- RbCrUO6 [#14], gap: HSE06, wavelength: 228, period: 92, width: 28, height: 138: r2SCAN+U with the gap of HSE06, with independent particles refractive index n of the film at 228 nm 2.08, Im(ñ) of the film at 228 nm 0.71